1. Ba2Fe2O5 (P4/mmm): PBEsol (remark: not the ground state; doubtful; without LO-TO splitting) ω_max(Γ) 518 cm^-1
2. Ca2SnTe3 (P-3m1): r2SCAN C13 29.23 GPa, C33 67.11 GPa, C44 35.01 GPa, νH 0.241, aggregate compressional wave velocity VP 3.911 km s⁻¹, transverse acoustic velocity vT in polycrystalline form 2.286 km s⁻¹
3. CrPt3 (P6_3/mmc), lattice parameters set to CrCo3 values: v2-sregTM mean density of states in a window of roughly ±0.2 eV centred on EF 1.111 states/eV per atom
4. CuAlTe2 (Ama2): PBEsol energy difference ΔE with respect to the I-42d ordered configuration 34.32 meV/atom